Crystal & Space group & Case & Method & Result \\
\hline
FeCoAl2 & P4/mmm & - & DFT (LDA) & near-Fermi-level density of states (DOS, window half-width ≈ 0.2 eV) 0.747 states/eV per atom; mean Fermi speed 2.837 10⁵ m/s; spin polarization near the Fermi level -54.42 %; max. atomic spin moment m$_s$ 0.566 Bohr magnetons \\
LaAgSe & P4/nmm & - & DFT-PBEsol & near-Fermi-level density of states (DOS, window half-width ≈ 0.2 eV) 0.173 states/eV per atom \\
rhombohedral KAgCl$_3$ & R-3c & started as R-3c & DFT (LDA) & near-Fermi-level density of states (DOS, window half-width ≈ 0.2 eV) 0.270 states/eV per atom \\
orthorhombic NbMoTe$_4$ & Amm2 & +1.6% uniaxial strain along [100], other dimensions held & DFT-HSE06 & near-Fermi-level density of states (DOS, window half-width ≈ 0.2 eV) 0.350 states/eV per atom \\